Calculated properties

[r2SCAN+U] Na4MnO4 (P-1): valence-band effective DOS at room temperature = 1.4e+20 cm^-3, energy offset ΔE to the next same-spin valence band = 0.02 eV, energy spacing ΔE between the α- and β-spin valence-band tops = 1.78 eV
[r2SCAN] Y₃NS₂ (P3̄m1): average Bader volume per Y atom = 14.6 Å3, average Bader volume per N atom = 17.7 Å3, average Bader volume per S atom = 25.6 Å3
[r2SCAN] Ir₆WMg₅ (Immm): rigidity modulus = 95.5 GPa, elastic modulus (E) = 243 GPa, Poisson's ratio ν = 0.27, ρ = 13.7 g/cc, bulk modulus B = 179 GPa, universal elastic anisotropy (AU) = 0.33
[r2SCAN] MgAu2Zn5 (Immm): color coordinate L* = 90, CIE a* = 1, color parameter b* = 2, CIELAB chroma = 2
[r2SCAN] ZrFeAs (I4/mmm): R at λ = 450 nm = 46 %, R at λ = 550 nm = 52 %, R at λ = 633 nm = 53 %, R at λ = 650 nm = 53 %
[r2SCAN+rVV10] C₁₆H₁₁N₃ (P1̄): minimum C–H interatomic distance = 1.08 Å, minimum C–N interatomic distance = 1.32 Å, dNN(C–C) = 1.36 Å
[r2SCAN] Zn₃Pd₄CaSr₂ (P4̄m2): ε′(633 nm) = -8.6, imaginary dielectric function ε2(633 nm) = 12
[r2SCAN] AuCu₃Sr₂Sb₄ (P4̄m2): color coordinate L* = 72, CIE a* = -3, color parameter b* = -7, CIELAB chroma = 8